Computed values

formula, system, functional, remark, result
Al2O3, "recoiling Al atom, corundum-type, 6-fold O coordination, 190-atom cell, T = 0 K, launched along [1 -0.1 -0.9 0.02] at 42° to the vector to a bonded neighbor, aimed to pass 0.5 Å from the Al atom 2.8 Å ahead", r2SCAN molecular dynamics, -, maximum PKA displacement at a recoil energy of 11.9 eV 1.01 Å; maximum PKA displacement at a recoil energy of 17.2 eV 1.30 Å; maximum PKA displacement at a recoil energy of 20.6 eV 1.39 Å; maximum PKA displacement at a recoil energy of 24.8 eV 1.51 Å; maximum PKA displacement at a recoil energy of 29.7 eV 1.64 Å; maximum PKA displacement at a recoil energy of 35.7 eV 1.77 Å
low-density a-InGaZnO4 model with ρ = 5.53 g·cm⁻³, "Ga atom (bonded to 4 O; 2.90 Å from the defect) at an O vacancy (charge 0; the missing O was bonded to 2 In and 1 Ga; nearest metals In at 1.5 Å, In at 2.0 Å, Ga at 2.9 Å, Ga at 3.2 Å and In at 3.2 Å)", r2SCAN, not checked against measurements; a learned potential made the glass; with the core hole its sign may differ, initial-state Ga 1s binding energy relative to the average for gallium in the defect-free film 0.11 eV; change in the atom's initial-state Ga 1s binding energy on introducing the defect 0.14 eV
P21/c monoclinic phase of ZrO2 with Ga dopants at 6.25% of cation sites and charge-neutralizing O vacancies at 1.56% of sites, "polar-phase (001) in-plane lattice, ε∥ = +1%, this phase in its lowest-energy epitaxial orientation, single quasirandom Zr30Ga2O63 supercell", r2SCAN+rVV10, -, mass density 5.817 g/cm³; effective infrared-active mode frequency 350 cm-1
surface dissociation of SiI* to I* + Si* on Mo(110) precovered by silicon (16.9 atoms nm⁻²), 1.12 nm² of surface per periodic cell, rev-vdW-DF2, "this method missed its lab check on clean surfaces' barriers; the barrier may be too high, as the path starts above the reactants' lowest state; the saddle has no imaginary mode on a rigid slab", "Ea,rev (from separately adsorbed products) 0.28 eV"
isolated system of one neutral neon atom and one neutral barium atom, "state: lowest found, energy reference: free atoms", scalar-relativistic MP2, not checked against measurements, interaction energy at a separation of 3.25 Å 0.120 eV; interaction energy at a separation of 3.5 Å 0.079 eV
amorphous Si3N4 with 4.3×10¹⁴ cm⁻² NH2 and 4.3×10¹⁴ cm⁻² NH, "Mo(CO)6 adsorbed on a full inhibitor layer of butyltrihydroxysilane (bound by Si(nBu)(OH)3 + NH2* → SiC4H11O3* + NH3; 3.4 per nm²), cell footprint 1.16 nm²", transition-state theory on r2SCAN+rVV10, not checked against measurements; one patch of a glass that a learned potential made; the slab has a lower form; with estimated vibrations, "activation energy of non-dissociative desorption at 250 °C (Arrhenius) 0.37 eV; log10 of the pre-exponential for desorption of the adsorbed molecule without reaction, in s⁻¹, at 250 °C 16.4; decadic logarithm of the molecular desorption rate constant in s⁻¹ at 150 °C 12.0; decadic logarithm of the molecular desorption rate constant in s⁻¹ at 250 °C 12.8"
dissociative ionization of gaseous TiF(NH2) into Ti(NH2) + F⁺ + 2 e⁻ by electron impact, -, r2SCAN-D4//ωB97X-D3(BJ), not checked against measurements, 0 K thermochemical limit for the reaction 24.05 eV
amorphous InGaZnO_x (In/Ga/Zn molar ratio 2/1/2), "Ga atom (bonded to 4 O; 3.56 Å from the defect) (the lower in shift of 2 such) at an O vacancy holding one H (charge +1; as H on metal; the missing O was bonded to 1 In and 2 Ga; nearest metals Ga at 2.1 Å, Ga at 2.4 Å, In at 2.7 Å, Zn at 3.2 Å and Zn at 3.2 Å)", r2SCAN, "not checked against measurements; a learned potential made the glass; without the cell's charged background, about 0.2 eV higher per unit of positive charge; with the core hole its sign may differ", initial-state Ga 1s binding energy relative to the average for gallium in the defect-free film 0.01 eV; change in the atom's initial-state Ga 1s binding energy on introducing the defect -0.07 eV